First-principles data

Mn2PdCuSb2 (R3m, #160); r2SCAN; d ln M/d ln V 0.20; hydrostatic bulk modulus 93.6 GPa
Y6SnTe2Se3 (C2/m); r2SCAN+rVV10; plasma energy 3.60 eV; rms electron group velocity at E_F 5.84 ×10⁵ m/s; product of resistivity and mean free path 22.9 ×10⁻¹⁶ Ω m²; smallest intraband plasma frequency 3.18 eV; highest plasma frequency ω_p in any direction 3.83 eV; best-axis ρλ 20.1 ×10⁻¹⁶ Ω m²
Cs2K4Fe2O5 (C2/m, #12); r2SCAN+U; Fe–O nearest-neighbor distance 1.86 Å; K–O nearest-neighbor distance 2.63 Å; Cs–O nearest-neighbor distance 3.14 Å
K3AtBr2 (P-3m1, #164); r2SCAN+rVV10; principal EFG component V_zz at the At site 13.2 ×10²¹ V/m²; EFG asymmetry (At) 0.00; principal EFG component V_zz at the Br site -1.48 ×10²¹ V/m²; EFG asymmetry (Br) 0.00; unsigned quadrupole coupling constant (QCC) of Br 11.0 MHz; max. NQR freq. (Br) 5.52 MHz
Fe2NiAuN (P4/mmm); r2SCAN; plasma energy 2.32 eV; rms electron group velocity at E_F 2.50 ×10⁵ m/s; product of resistivity and mean free path 24.5 ×10⁻¹⁶ Ω m²; smallest intraband plasma frequency 1.95 eV; highest plasma frequency ω_p in any direction 2.48 eV; best-axis ρλ 21.7 ×10⁻¹⁶ Ω m²
Tl2Pb2Se3 (C2/m, #12); r2SCAN+rVV10 shifted to the HSE06 gap; n_∞ 3.71; ε_inf 13.8; index of refraction n for 589 nm light 5.07; Δn (long-wavelength limit) 0.272; double refraction for 589 nm light 0.761; lowest photon energy with direct absorption coefficient α_dir ≥ 1 μm⁻¹ 1.41 eV
Ca4BiPO (I4mm); r2SCAN shifted to the HSE06 gap + spin-orbit coupling; real part of the refractive index at 589 nm with the electric field perpendicular to c 3.21; refractive index along the c axis at 589 nm 3.07
AgZn7Al12 (R-3); r2SCAN; Im ε_inter at ħω = 3 eV 6.1; Im ε_inter at ħω = 5 eV 1.5
TlIrF6 (R-3); r2SCAN; magnetic moment per atom 0.25 μB per atom
ScGa2Al (P4/mmm); r2SCAN; Im ε_inter at ħω = 0.5 eV 11; Im ε_inter at ħω = 0.75 eV 9.1; Im ε_inter at ħω = 1 eV 14; Im ε_inter at ħω = 1.25 eV 16; Im ε_inter at ħω = 1.5 eV 30; Im ε_inter at ħω = 2 eV 44
La2CuZn (Fm-3m, #225); r2SCAN; La 5d PDOS per atom integrated over occupied states 2.5; occupied La 5d band center relative to the Fermi level -1.72 eV; La 4f PDOS per atom integrated over occupied states 0.2; occupied La 4f band center relative to the Fermi level -1.15 eV; Cu 3d PDOS per atom integrated over occupied states 9.7; occupied Cu 3d band center relative to the Fermi level -2.88 eV
Ti4Co2Zn5 (P2/m, #10); r2SCAN; Ti 3d PDOS per atom integrated over occupied states 3.1; occupied Ti 3d band center relative to the Fermi level -1.83 eV; Co 3d PDOS per atom integrated over occupied states 7.9; occupied Co 3d band center relative to the Fermi level -2.37 eV; Zn 3d PDOS per atom integrated over occupied states 10; occupied Zn 3d band center relative to the Fermi level -7.33 eV